Computed values

With LAK on r²SCAN geometries, we obtain for an O atom (bonded to 3 Ga; 3.51 Å from the defect) at interstitial H (charge -1; as a hydroxyl; nearest metals Ga at 2.3 Å, Ga at 2.4 Å, Ga at 2.6 Å, Ga at 2.7 Å and Ga at 2.8 Å) in amorphous In-Ga-Zn oxide (In:Ga:Zn = 1:4:1) (remark: such values missed their lab check; a learned potential made the glass; metals trap two of the electrons, and in HSE06 such forms are almost never as stable as charge +1; includes a lasting rearrangement of the glass) a ¹⁷O quadrupole coupling C_Q (eQV_zz/h) of 3.28 MHz.
Calculations on a Mg atom (in C5H5MgO3; bonded to C, and to 4 O of the surface) of the adsorbed product of the step O-Mg(C5H5)* + O3 → O-Mg(C5H5O3)* (earlier: MgCp2 binds at O-H and loses Cp as CpH) on α-cristobalite SiO2 (101) with silanol number αOH = 4.9 nm⁻² (single silanols) (coverage 0.61 per nm²) with r²SCAN ΔSCF on r²SCAN+rVV10 geometries (remark: not checked against measurements; the product may have lower forms) yield a chemical shift of the Mg 2p3/2 binding energy relative to Mg bonded to 10 C in gaseous MgCp2 of -0.75 eV, an initial-state part of the Mg 2p3/2 shift (relative to Mg bonded to 10 C in gaseous MgCp2) of -0.26 eV and a final-state (screening) part of the Mg 2p3/2 shift (relative to Mg bonded to 10 C in gaseous MgCp2) of -0.49 eV.
With optB88-vdW on rev-vdW-DF2 geometries, we obtain for an ordered monolayer of the phosphonic acid C6H6F9O3P (R-PO(OH)2 → RPO3H* + ½ H2, R = 1H,1H,2H,2H-perfluorohexyl) on bare Cu(100) (2.25 molecules per nm², 1 per cell) (remark: this kind of calculation missed its lab check; such changes were mostly too negative; noisy by about 0.05 eV) a ΔΦ of -0.70 eV.
With r²SCAN with semicore states, we obtain for an In atom (bonded to 6 O at 2.12 to 2.32 Å) in amorphous In-Ga-Zn oxide (In:Ga:Zn = 2:3:1) (defect-free, quenched sample 5) (remark: such values missed their lab check, which had only other elements; a learned potential made the glass) a ¹¹⁵In NMR quadrupolar coupling parameter C_Q of 207 MHz.